DFT results

Crystal; Space group; System; Method; Remark; Result
CaSb10O10S6; C2/c; O on the S site, at (0.17, 0.07, 0.31), Wyckoff 8f, defect E_form minimized over allowed chemical potentials; r2SCAN with HSE06 band edges; "further charges may be stable; The perfect crystal gains by a distortion that a defect or a carrier set off in another calculation, so it is probably unstable at 0 K, and these numbers are for the undistorted form"; formation energy with Fermi level in mid gap 0.12 eV
CdSe; P6_3mc; Cd self-interstitial, growth conditions most conducive to defect formation; r2SCAN+rVV10 with HSE06 band edges; further charges may be stable; "formation energy with Fermi level at valence band top (charge +2) -1.04 eV; formation energy with Fermi level at valence band top (charge +1) 0.44 eV; formation energy with Fermi level at valence band top (charge 0) 1.98 eV"